Ti₈C₆N in Fm-3m, cubic by phonons alone in r2SCAN, at 300 K → r2SCAN electron mean free path at 300 K 7.8 nm
Au₅Ag₅Rb₂ in Pmmm, orthorhombic by phonons alone in r2SCAN, at 300 K → r2SCAN electron mean free path at 300 K 17.6 nm
Li₂BC₅ in Cmcm, orthorhombic by phonons alone in r2SCAN, at 300 K → r2SCAN electron mean free path at 300 K 30.2 nm
V2NH in P-3m1 by phonons alone in r2SCAN, at 300 K → r2SCAN electron mean free path at 300 K 2.7 nm